Within r²SCAN, LaMnGa [P4/nmm] is found to have a net magnetic moment μ of 0.0 μB/atom.
Within r²SCAN, tetragonal LuFe4P2 [P42/mnm, tetragonal] is found to have a computed VBM–CBM gap of 0.0 eV.
Within r2SCAN+rVV10, trigonal ordered NiHf0.5Zr0.5S3 [P3m1, trigonal] is found to have a crystal density of 4.97 g/cm³, an E_hull (compound itself excluded from the hull) of 77 meV per atom, a crystal binding energy relative to isolated atoms of 5.30 eV per atom and a density of states at the Fermi level of 0.29 per eV per atom.
Within r²SCAN, monoclinic Sr2Mo2O5 [C2/m, monoclinic] is found to have a computed VBM–CBM gap of 0.0 eV.